First-principles data

Crystal	Symmetry	Case	Theory	Overpotential of oxygen evolution [V]	Free energy of the step from OH to O [eV]	Free energy of adsorbed OH [eV]
RhVO4	Cmcm	face: (0 1 0)	r²SCAN+U	0.37	1.60	0.88
BFe₂O₆Rh	#19	-	r²SCAN+U	0.29	1.52	0.45
trirutile Cr₂O₆W	-	-	r²SCAN+U	0.50	1.28	1.02